Computed values

freestanding (011)-oriented ZrO$_2$ thin film 12 cation layers thick, cut from the ferroelectric orthorhombic Pca2_1 phase, polar axis c, bare, faces named by its polarization as cut / r²SCAN+rVV10 (remark: not checked against measurements; the film left that phase as it relaxed, and what it became depends on the search) / effective coordination number in cation layer 7 (counted from the polarization's positive face) 6.3 / effective coordination number in cation layer 8 (counted from the polarization's positive face) 6.2 / effective coordination number in cation layer 9 (counted from the polarization's positive face) 6.4 / effective coordination number in cation layer 10 (counted from the polarization's positive face) 6.2 / effective coordination number in cation layer 11 (counted from the polarization's positive face) 6.5 / effective coordination number in cation layer 12 (counted from the polarization's positive face) 5.6
a free-standing (111) film of 8 cation layers cut from polar orthorhombic (Pca21) Hf0.5Zr0.5O2, polar axis c, Hf and Zr in alternate planes, with 1 × (OH⁻ added on the positive face and H⁺ added on the negative face) per 45 Å² cell / r²SCAN+rVV10 (remark: not checked against measurements) / effective coordination number in cation layer 7 (counted from the polarization's positive face) 6.8 / effective coordination number in cation layer 8 (counted from the polarization's positive face) 5.9
freestanding (101)-oriented HfO$_2$ thin film 8 cation layers thick, cut from the ferroelectric orthorhombic Pca2_1 phase, polar axis c, with 1 × (3 O replaced by 2 N) on each face per 36 Å² cell, faces named by its polarization as cut / r²SCAN+rVV10 (remark: not checked against measurements; the film left that phase as it relaxed, and what it became depends on the search) / effective coordination number in cation layer 7 (counted from the polarization's positive face) 6.1 / effective coordination number in cation layer 8 (counted from the polarization's positive face) 4.7